DFT results

According to r2SCAN, Sm2ThS5 (samarium thorium sulfide) (space group Pnma) (at T = 300 K) has a lattice thermal conductivity (k_L) of 1.9 W/mK, an isotopically pure lattice thermal conductivity of 2.0 W/mK, a phonon thermal conductivity for a grain size of 100 nm of 1.4 W/mK, a thermal diffusivity due to phonons of 1.2 mm²/s, a C_V of 1.67 MJ/(m³ K) and an anharmonic phonon line width in % of frequency (heat-capacity-weighted average) of 2.8.

According to r2SCAN + spin-orbit coupling, AgO (silver oxide) (space group P2_1/c) (remark: The undoped crystal's own electrons and holes change the coefficient by 10 μV/K or more up to 10¹⁹ per cm³ at 300 K, up to 10²⁰ at 600 K and up to 10²¹ at 900 K, and the second set's often at heavier doping and lower temperature too. Those values, of which some even have their sign reversed, hang on the gap, and on giving electrons and holes the same relaxation time. r2SCAN usually makes a gap too narrow. HSE06 gives these bands a gap of 0.84 eV) has a carrier concentration n = p in the undoped material at room temperature of 4.2e+18 cm^-3, a carrier concentration n = p in the undoped material at 600 K of 6.5e+19 cm^-3 and a carrier concentration n = p in the undoped material at 900 K of 2.1e+20 cm^-3.